Computed values

HSE06-D3(BJ)//r2SCAN+rVV10 gives the reaction O-SnMe(NMe2)2* + O3 → O-Sn(NMe2)2(OOOMe)* (oxidant's insertion; following O-H* + SnMe(NMe2)3 → O-SnMe(NMe2)2* + HNMe2; the grafted Sn is bonded to one O of the surface) on alpha-cristobalite SiO2 (101) surface, single silanol coverage 4.9 /nm² (surface supercell of 1.63 nm²) (remark: not checked against measurements; a spin crossing wasn't calculated; a structure isn't fully relaxed; its electronic state is in doubt; one determinant describes ozone poorly) a transition-state energy (relative to the separated reactants) of 0.44 eV and a reverse barrier of 2.77 eV.
rev-vdW-DF2 on r2SCAN+rVV10 geometries predicts that the reaction Si-OH + HBr → Si-Br + H2O of one molecule with one Si-OH bond in amorphous SiO2 containing one OH for every six silicon atoms (simulated as Si36O75H6) (for one reaction site picked to give a low-energy transition state, where O joining 1 H and 1 Si at 124° is displaced from Si bonded to 4 O, breaking a 1.62 Å bond) (remark: barely checked against measurements; the glass is a bond-switching model; probably about 0.2 eV too low, to judge by coupled cluster on molecules) has a transition-state energy (relative to the free gas and the empty glass) of 0.78 eV and an activation barrier (from the molecule's lowest state beside the bond) of 0.72 eV.
r2SCAN on r2SCAN+rVV10 geometries predicts that the reaction Si-O + NH3 → Si-NH2 + H-O of one molecule with one Si-O bond in amorphous Zn2SiO4 (at one 1.61 Å bond picked as typical, with the attacked Si bonded to 4 O, and the leaving O to 1 Si and 2 Zn at angles of 108° and 143° to the bond) (remark: barely checked against measurements; a learned potential made the glass; other bonds change too; probably about 0.2 eV too low, to judge by coupled cluster on molecules; the search is unsure in glasses with a metal; the attacked bond doesn't fully break) has a transition-state energy (relative to the free gas and the empty glass) of 2.20 eV.
PBE0-D3(BJ) on r2SCAN+rVV10 geometries gives the reaction Si-C + CH3OH → Si-OCH3 + H-C of one molecule with one Si-C bond in a-SiC:H with 42 at.% H (modeled as Si40C44H60) (at one 1.89 Å Si–C bond chosen for a low-energy product, with the attacked Si bonded to 4 C and the leaving C bonded to 1 H and 3 Si at 84°, 113° and 116° to the bond) (remark: barely checked against measurements; the glass is a bond-switching model; probably about 0.2 eV too low, to judge by coupled cluster on molecules) a transition-state energy (relative to the free gas and the empty glass) of 1.70 eV and an activation barrier (from the molecule's lowest state beside the bond) of 1.73 eV.
r2SCAN+rVV10 predicts that the reaction Hf-O + H2S → Hf-SH + H-O of one molecule with one Hf-O bond in amorphous HfSiO4 (mean over 3 typical bonds) (remark: barely checked against measurements; a learned potential made the glass; probably about 0.2 eV too low, to judge by coupled cluster on molecules; the search is unsure in glasses with a metal; many such bonds gave no path; at some sites the attacked bond doesn't fully break; at some sites it includes a lasting rearrangement of the glass) has a transition-state energy (relative to the free gas and the empty glass) of 1.55 eV.
r2SCAN on r2SCAN+rVV10 geometries predicts that the reaction Si-Si + H2 → Si-H + H-Si of one molecule with one Si-Si bond in amorphous SiOₓ with x = 1.5 (modelled as Si44O66) (lowest found in a search over such bonds) (remark: barely checked against measurements; the glass is a bond-switching model; probably about 0.2 eV too low, to judge by coupled cluster on molecules) has a transition-state energy (relative to the free gas and the empty glass) of 1.85 eV.
RPBE//r2SCAN+rVV10 predicts that the reaction N2H4(g) → N2H3* + H* (dissociative adsorption; N2H3 goes to the In rest atom and H to the In adatom) at an adatom and the nearest rest atom (bare In and bare In) on clean InN(0001)-(2×2) with In adatoms (surface supercell of 1.30 nm²) (remark: r2SCAN+rVV10 missed its lab check on barriers; its electronic state is in doubt) has a transition-state energy (relative to the separated reactants) of 0.50 eV and a reverse barrier of 0.85 eV.
rev-vdW-DF2 on r2SCAN+rVV10 geometries gives the reaction Si-O + H2 → Si-H + H-O of one molecule with one Si-O bond in amorphous phase of ZrSiO4 (for cleavage of one 1.67 Å bond chosen for its low final-state energy, with attack on Si bound to 4 O and the leaving O bridging 1 Si and 2 Zr at 98° and 105° to the cleaved bond) (remark: barely checked against measurements; a learned potential made the glass; probably about 0.2 eV too low, to judge by coupled cluster on molecules; the search is unsure in glasses with a metal) a transition-state energy (relative to the free gas and the empty glass) of 1.70 eV and an activation barrier (from the molecule's lowest state beside the bond) of 1.73 eV.
PBE0-D3(BJ) on r2SCAN+rVV10 geometries gives the reaction Si-H + NH3 → Si-NH2 + H2 of one molecule with one Si-H bond in silicon-rich amorphous SiN:H containing 13 at.% hydrogen (modeled as Si52N56H16) (local environment of one 1.48 Å bond selected for an energetically low transition state: target Si linked to 1 H and 3 N, outgoing H to 1 Si) (remark: barely checked against measurements; the glass is a bond-switching model; other bonds change too; probably about 0.2 eV too low, to judge by coupled cluster on molecules; a higher saddle may lie on the way) a transition-state energy (relative to the free gas and the empty glass) of 0.77 eV.
PBE0-D3(BJ) on r2SCAN+rVV10 geometries gives the reaction In-O + H2 → In-H + H-O of one molecule with one In-O bond in amorphous phase of InGaZnO4 (minimum over the sampled bonds of this type) (remark: barely checked against measurements; a learned potential made the glass; probably about 0.2 eV too low, to judge by coupled cluster on molecules; the search is unsure in glasses with a metal; reducing the cations instead may be far more favourable; includes a lasting rearrangement of the glass) a transition-state energy (relative to the free gas and the empty glass) of 0.56 eV.
rev-vdW-DF2 on r2SCAN+rVV10 geometries predicts that the reaction Si-C + HBr → Si-Br + H-C of one molecule with one Si-C bond in a-SiOCN (11 at.% H, Si40O40N18C10H14 supercell) (minimum over the sampled bonds of this type) (remark: barely checked against measurements; the glass is a bond-switching model; probably about 0.2 eV too low, to judge by coupled cluster on molecules) has a transition-state energy (relative to the free gas and the empty glass) of 0.65 eV.
rev-vdW-DF2//r2SCAN+rVV10 gives the reaction AsH2C(CH3)3(g) → AsHC(CH3)3* + H* (dissociative adsorption) at the two atoms of one dimer (bare As and bare As) on clean InAs(001)-β2(2×4) (the dimer is a top one, 2.96 nm² cell) (remark: r2SCAN+rVV10 missed its lab check on barriers) a transition-state energy (relative to the separated reactants) of 0.52 eV and a reverse barrier (from an intermediate) of 1.27 eV.